DFT-PBEsol gives orthorhombic Na₂Ge₂Se₅ (Cmcm) (-1.6% uniaxial strain along [010]) a strain-induced change in total energy of 0.415 meV/atom and a σ_uniaxial (tensile > 0) of -0.214 GPa.

MACE-MPA-0 (machine-learned potential) gives monoclinic In₅P₃Sb₂ (Cm) (+1.2% biaxial strain in the (001) plane) a strain-induced change in total energy of 1.959 meV/atom and an avg. in-plane stress (+ = tension) of 0.861 GPa.

PET-OMAD-S (machine-learned potential) predicts that CuPt-ordered In2PAs (R3m) (+3% biaxial strain in the (10-10) plane, other dimensions held) has a strain-induced change in total energy of 19.42 meV/atom and an avg. in-plane stress (+ = tension) of 3.631 GPa.

EAM (force field) predicts that CoAu2Cu (C2/m) (+4.5% shear strain between [100] and [010]) has a strain-induced change in total energy of 2.870 meV/atom and a shearing stress of 1.419 GPa.

PET-MAD-S 1.6 (machine-learned potential) predicts that SnSiGe2 (R3m) (-0.8% uniaxial strain along [0001]) has a strain-induced change in total energy of 0.559 meV/atom and a σ_uniaxial (tensile > 0) of -0.872 GPa.

DFT-PBE gives tetragonal Li₆NBr₃ (I4/m) (-1.5% uniaxial strain along [100]) a strain-induced change in total energy of 0.478 meV/atom and a σ_uniaxial (tensile > 0) of -0.464 GPa.

rev-vdW-DF2 gives BiSb3Se2Te4 (Cm) (+0.75% uniaxial strain along [010]) a strain-induced change in total energy of 0.323 meV/atom and a σ_uniaxial (tensile > 0) of 0.383 GPa.

DFT-PBEsol predicts that GaN (gallium mononitride) (+1.6% biaxial strain in the (11-20) plane) has a strain-induced change in total energy of 6.927 meV/atom and an avg. in-plane stress (+ = tension) of 6.027 GPa.